Simulation summary

strontium nitride fluoride [No. 166] / DFT-r2SCAN / D$_{calc}$: 4.574 g/cm³ / mean distance to the closest neighbouring atom: 2.621 Å / unit-cell edge length a: 3.776 Å / c: 18.36 Å / mean distance d$_{avg}$ of the 6 nearest atoms from the Sr site: 2.667 Å